Simulation summary

LDA run on WTa(1 0 0) surface [No. 65], 8.0 Å slab finished: average nearest-neighbor distance = 2.646 Å, film thickness (nucleus to nucleus) = 6.207 Å, minimum distance between any two atoms = 2.586 Å